Computed values

formula	symmetry	method	remark	ΔHf [eV/atom]
Ti3IrCuIn3	P-6	PET-MAD-S 1.6 (machine-learned potential)	-	-0.40
Pd₂YLa	Fm3̄m	WC	doubtful: it includes the strain energy of another functional's geometry	-0.76
ordered Mg₀.₂₅Zn₀.₇₅F₂	Immm	WC	doubtful: it includes the strain energy of another functional's geometry	-2.59
SnHgBa	P6̄m2	WC	-	-0.79
NiAg₂Co₃	C2/m	PBEsol	-	0.32
SnFeSi	I4/mmm	PET-OMat-S (machine-learned potential)	-	-0.07
ordered Mg₀.₅Cd₀.₅SiAs₂	I4̄	rev-vdW-DF2	doubtful: it includes the strain energy of another functional's geometry	-0.19
AlGaZn₃Se₆	R3m	BEEF-vdW	-	-0.64